- Ir3Os3Re(0001) surface (P63/m): r²SCAN specific surface energy 2.97 J/m²
- Ba2Cl2H5KLi2 (I4/mmm): r²SCAN formation energy from the elements -1.11 eV per atom
- Li2BiNbO6 (R3): HSE computed lowest direct bandgap 3.07 eV
- IrLaRuSi2(001) surface (I-4m2): r²SCAN WF 1.92 eV
- LaCu3Ti4O12 (Im-3): r²SCAN+U V/N 10.4 Å³ per atom
- AlSc9 (P-6m2): r²SCAN formation energy from the elements -0.03 eV per atom
- Al2CS (P-4m2): the RPA on formation and cohesion (on r²SCAN's orbitals) RPA formation energy -0.77 eV per atom, atomisation energy per atom within the random phase approximation (RPA) 4.84 eV per atom
- CaCoGa5(112) surface (P4/mmm), NSP calculation: r²SCAN WF 3.83 eV
- HfSeSi3Ti (Cmcm): r²SCAN formation energy from the elements -0.82 eV per atom
- Ag2Au3O10Sc5 (C2/m): r²SCAN shear modulus G 44 GPa, Young's modulus 120 GPa
- O47RhZr24 (P1): GGA-PBEsol density 5.99 g/cm3, signed distance to the hull of all other phases (positive above) 56 meV atom⁻¹
- AsCaCr4Mg4NaO24Si5 (I-4c2): r²SCAN+U V/N 10.2 Å³ per atom
- AgAlSi3O8 (P-1): HSE formation energy from the elements -2.65 eV per atom
- Gd3InO6 (R-3), (12-32) surface: r²SCAN specific surface energy 1.34 J/m²
- HfW7 (Im-3m), (310) surface: GGA-PBEsol specific surface energy 3.76 J/m²
- As2CsNi4(0001) surface (P63/mmc): r²SCAN hydrogen adsorption energy calculated with the r²SCAN functional 0.11 eV, r2SCAN-calculated adsorption energy E_ads for CO -1.39 eV, r²SCAN adsorption energy difference ΔE_H − ΔE_CO 1.50 eV